PBEsol gives hexagonal Ti4AuGaC2 (space group P-6m2) (remark: doubtful: the average over energy may be far from the value at the Fermi level itself, and can even change the other way) a DOS near EF (about ±0.2 eV) of 0.627 states/eV per atom.
PBEsol gives rhombohedral InGa4P2Sb3 (space group R3m) (pressure: 2 GPa) (remark: without LO-TO splitting) a highest optical phonon frequency at Γ of 359 cm^-1.